Simulation summary

At the r2SCAN+rVV10 with HSE06 band edges level, cubic SrHg(100) on top of orthorhombic ZnSb(100) (remark: this method failed a lab check: a barrier's change between two metals on one substrate) shows an n-type Schottky barrier height of 0.27 eV and a p-type Schottky barrier height of 0.30 eV.